{"compound": "Zr5NiRu4", "space_group": "P4/mmm", "method": "r2SCAN", "number of electrons in occupied 4d states per Zr atom": 2.9, "E_F-referenced center of mass of the occupied Zr 4d partial DOS [eV]": -2.84, "number of electrons in occupied 3d states per Ni atom": 8.7, "E_F-referenced center of mass of the occupied Ni 3d partial DOS [eV]": -2.57, "number of electrons in occupied 4d states per Ru atom": 7.4, "E_F-referenced center of mass of the occupied Ru 4d partial DOS [eV]": -2.80}
{"compound": "VMoB₂ (vanadium molybdenum boride)", "space_group": "Amm2", "method": "r2SCAN", "number of electrons in occupied 3d states per V atom": 3.9, "E_F-referenced center of mass of the occupied V 3d partial DOS [eV]": -2.77, "number of electrons in occupied 4d states per Mo atom": 5.2, "E_F-referenced center of mass of the occupied Mo 4d partial DOS [eV]": -3.74, "number of electrons in occupied 2p states per B atom": 2.5, "E_F-referenced center of mass of the occupied B 2p partial DOS [eV]": -5.12}
{"compound": "K3P", "space_group": "P63/mmc", "method": "r2SCAN+rVV10", "number of electrons in occupied 3p states per K atom": 6.0, "K 3p-band center vs. VBM (occupied states) [eV]": -14.75, "number of electrons in occupied 3p states per P atom": 4.8, "P 3p-band center vs. VBM (occupied states) [eV]": -0.35}
{"compound": "C₁₈H₁₄BrN₃O₂S", "space_group": "P1̄", "method": "r2SCAN+rVV10", "number of electrons in occupied 2p states per C atom": 2.7, "C 2p-band center vs. VBM (occupied states) [eV]": -5.12, "number of electrons in occupied 1s states per H atom": 0.7, "H 1s-band center vs. VBM (occupied states) [eV]": -6.09, "number of electrons in occupied 2p states per O atom": 4.4, "O 2p-band center vs. VBM (occupied states) [eV]": -4.32}
{"compound": "RhIrTe₄ (rhodium iridium telluride)", "space_group": "P2/m", "method": "r2SCAN+rVV10", "number of electrons in occupied 5p states per Te atom": 4.0, "E_F-referenced center of mass of the occupied Te 5p partial DOS [eV]": -3.35}
{"compound": "genthelvite (Zn₄Be₃Si₃O₁₂S)", "method": "r2SCAN", "number of electrons in occupied 3d states per Zn atom": 9.9, "Zn 3d-band center vs. VBM (occupied states) [eV]": -3.97, "number of electrons in occupied 3p states per Si atom": 0.9, "Si 3p-band center vs. VBM (occupied states) [eV]": -4.07, "number of electrons in occupied 2p states per O atom": 5.2, "O 2p-band center vs. VBM (occupied states) [eV]": -2.61}
{"compound": "YbCmS3", "space_group": "Cmcm", "method": "r2SCAN", "number of electrons in occupied 5d states per Yb atom": 1.9, "number of electrons in occupied 4f states per Yb atom": 13.3, "E_F-referenced center of mass of the occupied Yb 4f partial DOS [eV]": -1.57, "number of electrons in occupied 6d states per curium atom": 1.8, "number of electrons in occupied 5f states per curium atom": 7.1, "centre of gravity of the filled curium 5f states with respect to the Fermi energy [eV]": -2.50}
{"compound": "CsTl₂ZrBr₈ (cesium thallium zirconium bromide)", "space_group": "P2/m", "method": "r2SCAN+rVV10", "number of electrons in occupied 4p states per Br atom": 5.3, "E_F-referenced center of mass of the occupied Br 4p partial DOS [eV]": -2.42}
{"compound": "C7H8N2O8", "space_group": "P-1", "method": "r2SCAN+rVV10", "number of electrons in occupied 2p states per N atom": 3.4, "N 2p-band center vs. VBM (occupied states) [eV]": -3.68}
{"compound": "(H3O)2H2P2O6", "space_group": "Pccn", "method": "r2SCAN+rVV10", "number of electrons in occupied 1s states per H atom": 0.4, "H 1s-band center vs. VBM (occupied states) [eV]": -7.86, "number of electrons in occupied 3p states per P atom": 1.5, "P 3p-band center vs. VBM (occupied states) [eV]": -5.33, "number of electrons in occupied 2p states per O atom": 5.0, "O 2p-band center vs. VBM (occupied states) [eV]": -3.69}
{"compound": "Ba4CrTa3O12", "space_group": "Im-3m", "method": "r2SCAN+U", "number of electrons in occupied 2p states per O atom": 5.0, "E_F-referenced center of mass of the occupied O 2p partial DOS [eV]": -5.98}
{"compound": "Sc₅Ir₄In intermetallic", "space_group": "P4/mmm", "method": "r2SCAN", "number of electrons in occupied 5p states per In atom": 2.5, "E_F-referenced center of mass of the occupied In 5p partial DOS [eV]": -2.55}
{"compound": "C₁₆H₈S₄Se₄", "space_group": "P1̄", "method": "r2SCAN+rVV10", "number of electrons in occupied 3p states per S atom": 3.9, "S 3p-band center vs. VBM (occupied states) [eV]": -4.12}
{"compound": "NiZr₄(PO₄)₆", "space_group": "Pc", "method": "r2SCAN+U", "number of electrons in occupied 2p states per O atom": 5.0, "O 2p-band center vs. VBM (occupied states) [eV]": -2.72}
{"compound": "Ba₂Cu₄InGe₃ (barium copper indium germanide)", "space_group": "P4̄m2", "method": "r2SCAN", "number of electrons in occupied 5p states per In atom": 2.4, "E_F-referenced center of mass of the occupied In 5p partial DOS [eV]": -2.90, "number of electrons in occupied 4s states per Ge atom": 1.6, "E_F-referenced center of mass of the occupied Ge 4s partial DOS [eV]": -8.22, "number of electrons in occupied 4p states per Ge atom": 3.5, "E_F-referenced center of mass of the occupied Ge 4p partial DOS [eV]": -2.39}
{"compound": "Te₂SeO₇", "space_group": "Pmn2₁", "method": "r2SCAN+rVV10", "number of electrons in occupied 5s states per Te atom": 1.5, "Te 5s-band center vs. VBM (occupied states) [eV]": -8.31, "number of electrons in occupied 5p states per Te atom": 1.8, "Te 5p-band center vs. VBM (occupied states) [eV]": -4.91, "number of electrons in occupied 4p states per Se atom": 1.4, "Se 4p-band center vs. VBM (occupied states) [eV]": -5.99}
{"compound": "Sr₂Au₂Zn₃ intermetallic", "space_group": "C2/m", "method": "r2SCAN", "number of electrons in occupied 5d states per Au atom": 9.8, "E_F-referenced center of mass of the occupied Au 5d partial DOS [eV]": -5.04, "number of electrons in occupied 3d states per Zn atom": 10, "E_F-referenced center of mass of the occupied Zn 3d partial DOS [eV]": -7.53}
{"compound": "TlFeMo₂O₈ (thallium iron molybdenum oxide)", "space_group": "Pnma", "method": "r2SCAN+U", "number of electrons in occupied 6s states per Tl atom": 1.9, "Tl 6s-band center vs. VBM (occupied states) [eV]": -1.91, "number of electrons in occupied 6p states per Tl atom": 0.4, "Tl 6p-band center vs. VBM (occupied states) [eV]": -2.42, "number of electrons in occupied 3d states per Fe atom": 5.5, "Fe 3d-band center vs. VBM (occupied states) [eV]": -5.51}
{"compound": "NbFe2", "space_group": "Fd-3m", "method": "r2SCAN", "number of electrons in occupied 4d states per Nb atom": 4.3, "E_F-referenced center of mass of the occupied Nb 4d partial DOS [eV]": -2.25, "number of electrons in occupied 3d states per Fe atom": 6.7, "E_F-referenced center of mass of the occupied Fe 3d partial DOS [eV]": -2.66}
{"compound": "Ni₁₂In₃Sb (nickel indium antimonide)", "space_group": "P4/mmm", "method": "r2SCAN", "number of electrons in occupied 3d states per Ni atom": 8.9, "E_F-referenced center of mass of the occupied Ni 3d partial DOS [eV]": -1.78, "number of electrons in occupied 5s states per In atom": 1.3, "E_F-referenced center of mass of the occupied In 5s partial DOS [eV]": -6.64, "number of electrons in occupied 5p states per In atom": 2.5, "E_F-referenced center of mass of the occupied In 5p partial DOS [eV]": -4.05}
{"compound": "La₂NiCu₃ intermetallic", "space_group": "Pmm2", "method": "r2SCAN", "number of electrons in occupied 3d states per Cu atom": 9.7, "E_F-referenced center of mass of the occupied Cu 3d partial DOS [eV]": -3.21}
{"compound": "CuHgZnF₆ (copper mercury zinc fluoride)", "space_group": "C2/c", "method": "r2SCAN+U", "number of electrons in occupied 2p states per F atom": 5.7, "F 2p-band center vs. VBM (occupied states) [eV]": -3.14}
{"compound": "BiPd₂O₄ (bismuth palladium oxide)", "space_group": "I4₁/a", "method": "r2SCAN", "number of electrons in occupied 6s states per Bi atom": 1.8, "E_F-referenced center of mass of the occupied Bi 6s partial DOS [eV]": -9.13, "number of electrons in occupied 6p states per Bi atom": 1.2, "E_F-referenced center of mass of the occupied Bi 6p partial DOS [eV]": -4.75, "number of electrons in occupied 4d states per Pd atom": 8.4, "E_F-referenced center of mass of the occupied Pd 4d partial DOS [eV]": -2.94}
{"compound": "Mg₂In₅Ga intermetallic", "space_group": "Cmcm", "method": "r2SCAN", "number of electrons in occupied 5s states per In atom": 1.3, "E_F-referenced center of mass of the occupied In 5s partial DOS [eV]": -4.84, "number of electrons in occupied 5p states per In atom": 2.0, "E_F-referenced center of mass of the occupied In 5p partial DOS [eV]": -3.42, "number of electrons in occupied 4s states per Ga atom": 1.4, "E_F-referenced center of mass of the occupied Ga 4s partial DOS [eV]": -6.18}
{"compound": "Hf₂TiPt₉ intermetallic", "space_group": "P4/mmm", "method": "r2SCAN", "number of electrons in occupied 5d states per Hf atom": 2.9, "E_F-referenced center of mass of the occupied Hf 5d partial DOS [eV]": -4.59, "number of electrons in occupied 3d states per Ti atom": 2.7, "E_F-referenced center of mass of the occupied Ti 3d partial DOS [eV]": -3.66, "number of electrons in occupied 5d states per Pt atom": 8.9, "E_F-referenced center of mass of the occupied Pt 5d partial DOS [eV]": -4.30}
{"compound": "Cu6CoF12", "space_group": "P-1", "method": "r2SCAN+U", "number of electrons in occupied 3d states per Cu atom": 9.4, "E_F-referenced center of mass of the occupied Cu 3d partial DOS [eV]": -3.74, "number of electrons in occupied 3d states per Co atom": 7.1, "E_F-referenced center of mass of the occupied Co 3d partial DOS [eV]": -3.74, "number of electrons in occupied 2p states per F atom": 5.7, "E_F-referenced center of mass of the occupied F 2p partial DOS [eV]": -5.89}
{"compound": "Sr₃Ir₃Ga₈ intermetallic", "space_group": "Immm", "method": "r2SCAN", "number of electrons in occupied 5d states per Ir atom": 8.2, "E_F-referenced center of mass of the occupied Ir 5d partial DOS [eV]": -2.57, "number of electrons in occupied 4s states per Ga atom": 1.2, "E_F-referenced center of mass of the occupied Ga 4s partial DOS [eV]": -6.54, "number of electrons in occupied 4p states per Ga atom": 2.3, "E_F-referenced center of mass of the occupied Ga 4p partial DOS [eV]": -3.16}
{"compound": "LaAu₄Al₈Si (lanthanum gold aluminum silicide)", "space_group": "P4mm", "method": "r2SCAN", "number of electrons in occupied 3p states per Al atom": 2.2, "E_F-referenced center of mass of the occupied Al 3p partial DOS [eV]": -3.87, "number of electrons in occupied 3p states per Si atom": 3.0, "E_F-referenced center of mass of the occupied Si 3p partial DOS [eV]": -3.51}
{"compound": "IrPt₄ intermetallic", "space_group": "I4/m", "method": "r2SCAN", "number of electrons in occupied 5d states per Ir atom": 7.9, "E_F-referenced center of mass of the occupied Ir 5d partial DOS [eV]": -3.32, "number of electrons in occupied 5d states per Pt atom": 8.9, "E_F-referenced center of mass of the occupied Pt 5d partial DOS [eV]": -3.69}
{"compound": "YAu8In2", "space_group": "C2/m", "method": "r2SCAN", "number of electrons in occupied 5p states per In atom": 2.4, "E_F-referenced center of mass of the occupied In 5p partial DOS [eV]": -3.87}
{"compound": "La₂ScAlO₆ (lanthanum scandium aluminum oxide)", "space_group": "P2₁/c", "method": "r2SCAN", "number of electrons in occupied 3p states per Al atom": 0.6, "Al 3p-band center vs. VBM (occupied states) [eV]": -3.33, "number of electrons in occupied 2p states per O atom": 4.9, "O 2p-band center vs. VBM (occupied states) [eV]": -1.80}
{"compound": "BaCeAgSe₃ (barium cerium silver selenide)", "space_group": "Cmcm", "method": "r2SCAN+rVV10", "number of electrons in occupied 4d states per Ag atom": 9.8, "Ag 4d-band center vs. VBM (occupied states) [eV]": -4.80, "number of electrons in occupied 5p states per Ba atom": 6.0, "Ba 5p-band center vs. VBM (occupied states) [eV]": -13.76, "number of electrons in occupied 5d states per Ce atom": 1.8, "number of electrons in occupied 4f states per Ce atom": 1.3}